compound & symmetry & case & method & remark & result \\
\hline
Ge$_{2}$Ir$_{2}$Nd & P4/nmm & - & LDA+U & - & calculated bandgap energy 0.00 eV \\
Ca$_{2}$Cu$_{9}$Sr(100) slab & C2/m & 8.4 Å thick & HSE06 & doubtful: the k-mesh, or the interpolation on it, may be too coarse & DOS within ~0.2 eV of E$_{F}$ 0.291 states/eV per atom \\
2H-MoSe$_{2}$ & - & Zr atom occupying a Mo lattice site, 1/8 substitution & r2SCAN+D3(BJ) & - & unit cell dimension a 3.352 Å; cell parameter along the c axis 12.87 Å; ⟨d$_{NN}$⟩ (dopant site, 6-fold coordination) 2.619 Å; volume change per atom 2.014 % \\
ScMn3Ni8 & P3m1 & Fe substituting for Mn (next to 3 Mn, 12 Ni and 1 Sc), 1 in 9 & MACE-MPA-0 (machine-learned potential) & - & substitution energy E$_{sub}$ 0.41 eV \\